First-principles data

NdAgPb (P63mc), (0001) surface plane, terminated by Ag over Pb and, on the other side, terminated by Nd over Pb | r2SCAN meta-GGA | averaged surface energy E_surf 1.19 J m⁻² | average isotropic surface stress (positive = tensile) 0.1 N/m
Sc4In2O9 (P-3c1), Cr on Sc's site, site 4d at 1/3 2/3 0.31, in the growth that favours it most | r2SCAN with HSE06 band edges | defect formation energy at mid-gap 0.23 eV
h-BN (P63/mmc), S substitutional on N, in the growth environment that most promotes this defect | r2SCAN+rVV10 with HSE06 band edges | defect formation energy of the +1 charge state for EF at the valence band edge 0.23 eV | defect formation energy of the 0 charge state for EF at the valence band edge 4.11 eV | defect formation energy of the -1 charge state for EF at the valence band edge 8.51 eV
MgCu4Sn-type LaMgNi4, neutral Ni monovacancy, at the Ni-rich extreme | r2SCAN meta-GGA | formation energy without structural relaxation 1.56 eV | change in net magnetic moment 0.1 Bohr magnetons
AlSiP3 (Pnma), neutral P monovacancy, under phosphorus-rich conditions, 8d position at fractional coordinates 0.11, 0.06, 0.61 | r2SCAN meta-GGA | E_f 2.5 eV
C9H11Cu2N15 (P-1), (001) surface, ending in HN over N, from the bulk band edges | HSE06 hybrid DFT | ionization potential (IP) 6.9 eV
Sr2YAg5S6 (C2/m) | r2SCAN with HSE06 band edges | n-type doping limit (E_CBM − EF) 1.07 eV
wolframite-type InVO4 (P2/c), Cl substitutional on O, 4g (0.25, 0.12, 0.61) | r2SCAN with HSE06 band edges (remark: further charges may be stable) | free-to-bound emission linewidth at 300 K (hole capture in charge state 0) 0.51 eV
half-Heusler MnAuSb, single rhodium impurity atom | r2SCAN meta-GGA (remark: it replaces Au; with a chemical potential of -0.23 eV for the replaced atom) | solution energy relative to the elemental solute -1.56 eV
WSe2 (P63/mmc), As_{i} diffusion, bulk 2H, q=+1, unpaired electrons: 2 | r2SCAN meta-GGA (remark: r2SCAN's barrier changed by -0.17 eV from the smaller supercell to the larger, so it may not be converged in the cell's size) | E_mig within the (0 0 1) plane 0.33 eV
SrCuSeF (P4/nmm), Cu monovacancy | HSE06 hybrid DFT | acceptor ionization energy (0/-1) 0.11 eV | (0/-1) charge transition level below the CBM 2.38 eV
diamond-cubic Ge, N at a substitutional site paired with F at an interstitial site | HSE06 hybrid DFT | μ_spin(q = 0) 0 Bohr magnetons
CaNiSi2O6 (C2/c), (110) surface, ending in O (out of SiO2) over SiO (out of SiO2) and O | r2SCAN+U | sphere-integrated magnetic moment of the topmost nickel atoms 1.67 Bohr magnetons
BaAg2SiS4 (I222), (010) surface, ending in 2 S over BaAg2Si | r2SCAN meta-GGA | vertical relaxation of surface sulfur (negative towards the centre of the slab) 0.08 Å
BaNb4O6 (P4/mmm), single chromium impurity atom | r2SCAN meta-GGA (remark: it replaces Nb) | enthalpy of solution at saturation 0.77 eV | solute misfit volume -5.9 Å³ per solute atom | impurity magnetic moment 1.8 Bohr magnetons
SrSi2O5 (Cmce) | r2SCAN meta-GGA | calculated electronic band gap 5.2 eV
Pd5SnSi (P4/mmm), (001) surface, ending in 2 Pd over Si and, on the other side, ending in PdSn over 2 Pd | r2SCAN meta-GGA | averaged surface energy E_surf 1.44 J m⁻² | average isotropic surface stress (positive = tensile) 2.2 N/m
Zr3InN (Cmcm), (1 3 0) surface plane, terminated by In over 3 Zr | r2SCAN meta-GGA | vacuum work function 3.7 eV
C8H6Br2CdN4 (Cmcm), (001) surface, ending in Br over CdC8N4H6, from the bulk band edges | HSE06 hybrid DFT | ionization potential (IP) 7.6 eV
FeSe2 (Pa-3), As substitutional on Se, in the growth environment that most promotes this defect | r2SCAN with HSE06 band edges | defect formation energy at mid-gap 0.83 eV
ZnInGaO4 (R3m) | r2SCAN meta-GGA | calculated min. direct gap 1.77 eV [expt.: ZnInGaO4 (R-3m): band gap 3.5 eV (single crystal)]
CdAlSbS (R3m), O on Sb's site | r2SCAN+rVV10 with HSE06 band edges | (+1/-1) charge transition level above the VBM 0.86 eV | (+1/-1) charge transition level below the CBM 0.19 eV
C8H4N4O2Pb (C2221), (0 0 1) surface plane, terminated by 2 H over O | r2SCAN+rVV10 | half the trace of the surface stress tensor (tensile positive) -0.1 N/m
Ba2Sr3As4 (P21/c), Te substitutional on As, 4e position (0.4, 0.53, 0.68), grown under conditions most conducive to this defect | r2SCAN+rVV10 with HSE06 band edges (remark: further charges may be stable) | defect formation energy of the +1 charge state for EF at the valence band edge -0.28 eV